Calculations on FePd₃Ni₄ (I4/mmm) with GGA-PBEsol yield a V/N of 12.2 Å^3/atom.